Simulation summary

acidic Zr–O hydrolysis (cluster: Zr(OH)F2-OZr(OH)3, model for: ZrO2, etchant: aq. H3O⁺), hydrolysis reaction, 3 additional explicit waters, etchant concentration 1 mol/L | B3LYP-D4/C-PCM (remark: this method missed its lab check; the metal has fewer neighbors than in many solids, so may react far more easily than its film; the metal may hold too few waters; ωB97M-V's barriers on metals are below measured ones; forms with a further bridge, which can be much lower, were left out) | Gibbs free energy increase at 25 °C between the two points that define the ωB97M-V barrier: 55.2 kJ/mol
reaction of H2PO4⁻(aq) with the low-k SiOCH model cluster Si(CH3)2(OH)-OSiH3 that cleaves the Si–O bond, 3 additional explicit H₂O, etchant at 1 mol L⁻¹, associative reaction path | B3LYP-D4/C-PCM (remark: this method missed its lab check) | Gibbs free energy increase at 25 °C between the two points that define the ωB97M-V barrier: 101.4 kJ/mol
breaking of the Si-O bond in a cluster model of SiO2, Si(OH)3-OSi(OH)3, on reaction with HF in the aqueous phase, 6 additional explicit H₂O, etchant at 1 mol L⁻¹, associative reaction path | B3LYP-D4/C-PCM (remark: this method missed its lab check) | Gibbs free energy increase at 25 °C between the two points that define the ωB97M-V barrier: 34.0 kJ/mol
the aqueous cleavage of the Si-H bond of Si(OSiH3)(SiH3)2-H (a cluster model of silicon's native oxide) by NH2O⁻, 3 further explicit waters, etchant at 1 mol/L, associative path | B3LYP-D4/C-PCM (remark: this method missed its lab check) | Gibbs free energy increase at 25 °C between the two points that define the ωB97M-V barrier: 61.0 kJ/mol
the aqueous cleavage of the Ge-Ge bond of GeH(GeH3)(OH)-GeH3 (a cluster model of germanium) by OH⁻ with N(CH3)4⁺, 3 further explicit waters, etchant at 1 mol/L, its parts already together, associative path | B3LYP-D4/C-PCM (remark: this method missed its lab check; ωB97M-V's barriers for Ge and SiGe are far above those from measured etch rates) | Gibbs free energy increase at 25 °C between the two points that define the ωB97M-V barrier: 74.3 kJ/mol
cleavage of the Si–O bond in the Sn silicate model cluster SiF3-OSn(OH)3 by aqueous HF2⁻, 3 additional explicit H₂O, etchant at 1 mol L⁻¹, associative reaction path | B3LYP-D4/C-PCM (remark: this method missed its lab check; another path, with a much lower barrier, may be taken instead; the metal has fewer neighbors than in many solids, so may react far more easily than its film; the metal may hold too few waters; forms with a further bridge, which can be much lower, were left out) | Gibbs free energy increase at 25 °C between the two points that define the ωB97M-V barrier: 25.4 kJ/mol
the aqueous cleavage of the Ti-O bond of Ti(OH)3-OTi(OH)3 (a cluster model of TiO2) by water (helped by NH3), 3 further explicit waters, etchant at 1 mol/L, hydrolysis | B3LYP-D4/C-PCM (remark: this method missed its lab check; B3LYP-D4 and ωB97M-V disagree, so the saddle may be misplaced; the metal has fewer neighbors than in many solids, so may react far more easily than its film; the metal may hold too few waters; ωB97M-V's barriers on metals are below measured ones; forms with a further bridge, which can be much lower, were left out) | Gibbs free energy increase at 25 °C between the two points that define the ωB97M-V barrier: 62.0 kJ/mol
aqueous cleavage of the Ga-O bond of Ga(OH)2(H2O)-OIn(OH)2(H2O) (a cluster model of an oxide of In, Ga, Zn or Sn, such as IGZO or ITO) by oxalic acid, 3 additional explicit waters, etchant concentration 1 mol/L, via initial coordination of the entering group to the metal | B3LYP-D4/C-PCM (remark: this method missed its lab check; the metal has fewer neighbors than in many solids, so may react far more easily than its film; the metal may hold too few waters; ωB97M-V's barriers on metals are below measured ones; forms with a further bridge, which can be much lower, were left out) | Gibbs free energy increase at 25 °C between the two points that define the ωB97M-V barrier: 55.0 kJ/mol
aqueous Si–N hydrolysis of the SiF3-NHSiH3 cluster model of SiN_x with water as the attacking species, associative mechanism, in pure water, 4 extra water molecules treated explicitly | B3LYP-D4/C-PCM (remark: this method missed its lab check; rough, as its top isn't a saddle; ωB97M-V's Si-N barriers are far below those from measured etch rates) | Gibbs free energy increase at 25 °C between the two points that define the ωB97M-V barrier: 24.2 kJ/mol
reaction of the SiO2 model cluster Si(OSiH3)3-OSiH3 with OH⁻ and N(CH3)4⁺ in water that breaks the Si–O bond, reactants plus 3 explicit H2O, preformed etchant complex conc. 1 M, associative mechanism | B3LYP-D4/C-PCM (remark: this method missed its lab check) | Gibbs free energy increase at 25 °C between the two points that define the ωB97M-V barrier: 58.4 kJ/mol
F⁻ attack on a Ti(OH)3-OTi(OH)3 cluster representing TiO2 with Ti–O bond rupture in aqueous medium, 3 additional explicit waters, etchant concentration 1 mol/L, via initial coordination of the entering group to the metal | B3LYP-D4/C-PCM (remark: this method missed its lab check; the metal has fewer neighbors than in many solids, so may react far more easily than its film; the metal may hold too few waters; ωB97M-V's barriers on metals are below measured ones; forms with a further bridge, which can be much lower, were left out) | Gibbs free energy increase at 25 °C between the two points that define the ωB97M-V barrier: 62.6 kJ/mol
the aqueous cleavage of the Si-Si bond of Si(SiH3)(SnH3)(OH)-SiH3 (a cluster model of SiGeSn) by HF2⁻, 3 further explicit waters, etchant at 1 mol/L, associative path | B3LYP-D4/C-PCM (remark: this method missed its lab check) | Gibbs free energy increase at 25 °C between the two points that define the ωB97M-V barrier: 85.7 kJ/mol
aqueous cleavage of the Si-O bond of Si-OH at a corner of the cube Si8O12, whose other corners bear H (a cluster model of SiO2) by water (helped by H3PO4), 3 additional explicit H₂O, etchant at 1 mol L⁻¹, associative reaction path | B3LYP-D4/C-PCM (remark: this method missed its lab check) | Gibbs free energy increase at 25 °C between the two points that define the ωB97M-V barrier: 80.5 kJ/mol
cleavage of the Ge–O bond by H2O2 (O–O bond retained) in water for the GeH(SiH3)2-OH cluster model of SiGe, microsolvated by 3 additional H2O, c(etchant) = 1 mol/L, direct path without an adduct | B3LYP-D4/C-PCM (remark: this method missed its lab check) | Gibbs free energy increase at 25 °C between the two points that define the ωB97M-V barrier: 84.1 kJ/mol
Ge-Ge bond oxidation by aqueous H2SO5 in wet etching of germanium (modeled as a GeH2(OH)-GeH3 cluster), stepwise oxidation mechanism, with 3 additional explicit waters, etchant as a preformed complex at 1 M | B3LYP-D4/C-PCM (remark: this method missed its lab check; B3LYP-D4 and ωB97M-V disagree, so the saddle may be misplaced; ωB97M-V's barriers for Ge and SiGe are far above those from measured etch rates) | Gibbs free energy increase at 25 °C between the two points that define the ωB97M-V barrier: 79.0 kJ/mol
aqueous cleavage of the Si-Si bond of Si(OH)3-SiH2PH2 (a cluster model of phosphorus-doped silicon) by HF, 3 additional explicit H₂O, etchant at 1 mol L⁻¹, associative reaction path | B3LYP-D4/C-PCM (remark: this method missed its lab check) | Gibbs free energy increase at 25 °C between the two points that define the ωB97M-V barrier: 87.9 kJ/mol